Simulation summary

Crystal & System & Functional & Remark & Electromechanical coupling kt² [%] \\
\hline
wurtzite GaN with Sc on 41.7% of the cation sites, with the dopants filling adjacent basal planes in turn & stress-free, Ga28Sc20N48 cell & r2SCAN meta-GGA & not checked against measurements & 3.6 \\